According to DFT (r2SCAN), the Sc-Ir-Al compound ScIr2Al (Fm-3m, cubic) has a shear modulus of 121 GPa and a Young's modulus of 305 GPa.

At the r2SCAN+rVV10 level, K4TeSe (P4/mmm, tetragonal) shows a shear modulus of 8 GPa and a Young's modulus of 20 GPa.

At the r2SCAN+rVV10 level, the platinum telluride Pt13Te23 (P31m, trigonal) shows a shear modulus of 36 GPa and a Young's modulus of 91 GPa.

According to r2SCAN+rVV10, Na2Mg4GaAlTe8 (P1, triclinic) has a shear modulus of 9 GPa and a Young's modulus of 26 GPa.

At the DFT (r2SCAN) level, the strontium titanium tantalum nitride Sr5Ti4TaN10 (P4/n, tetragonal) shows a shear modulus of 47 GPa and a Young's modulus of 126 GPa.

According to DFT (r2SCAN), Na3LiCd4Al4P8 (P1, triclinic) has a shear modulus of 27 GPa and a Young's modulus of 68 GPa.

According to DFT (r2SCAN), the calcium scandium oxide CaSc4O6 (Cmcm, orthorhombic) has a shear modulus of 83 GPa and a Young's modulus of 213 GPa.

At the DFT (r2SCAN) level, Ba24In16P31Cl (P1) shows a shear modulus of 20 GPa and a Young's modulus of 52 GPa.

According to DFT (r2SCAN), the bismuth aluminum tungsten oxide BiAlWO6 (P21/c, monoclinic) has a shear modulus of 64 GPa and a Young's modulus of 165 GPa.

According to DFT-PBEsol, the strontium magnesium cadmium phosphide SrMgCdP2 (P21/m, monoclinic) has a shear modulus of 40 GPa and a Young's modulus of 99 GPa.

At the DFT (r2SCAN) level, Ac2S3 (actinium sesquisulfide) (Pnma, orthorhombic) shows a shear modulus of 32 GPa and a Young's modulus of 83 GPa.

According to DFT (r2SCAN), LaCoBe (P4/nmm) has a shear modulus of 13 GPa and a Young's modulus of 35 GPa.